Simulation summary

1. ZnGaInO4 (P2/m, no. 10), Mg–W defect pair (Mg_{Zn}–W_{In}), Ga and Zn ordered in rows, charge +2, spin 1/2, on the In site with 6 O at a mean 2.19 Å, about C1 symmetry, nucleus: Mg with 5 O at 1.95 to 2.18 Å, part of the defect, 3.6 Å from the atom with the most spin: PBEsol on HSE06 geometries (remark: sensitive to the k-mesh) magnesium-25 quadrupole coupling constant eQV_zz/h 5.29 MHz, Voronoi spin population of the atom 0.000 electrons